First-principles data

At the LDA on r2SCAN+rVV10 geometries level, a freestanding ZrO<sub>2</sub> membrane with (001) faces and 6 cation layers, derived from the polar oIII polymorph (Pca2_1) (bulk polarization along c, pristine surfaces, named by the polarization of the unrelaxed slab) (remark: not checked against measurements; the film left that phase as it relaxed, and what it became depends on the search) shows an excess energy per surface area (mean of both faces, relative to the crystal) of 1.697 J/m² and an energy relative to the bulk monoclinic (P21/c) phase of 511.4 meV per cation.
According to r2SCAN+rVV10, a free-standing (001) film of 6 cation layers cut from tetragonal (P42/nmc) HfO2 (indexed on a 3.6 × 3.6 × 5.2 Å cell, with 2 H2O taken up on each face per 25 Å² cell) (remark: not checked against measurements; the film left that phase as it relaxed, and what it became depends on the search) has an excess energy per surface area (mean of both faces, relative to the crystal and free H2O at 0 K) of -0.428 J/m² and an energy relative to the bulk monoclinic (P21/c) phase and free H2O at 0 K of 14.5 meV per cation.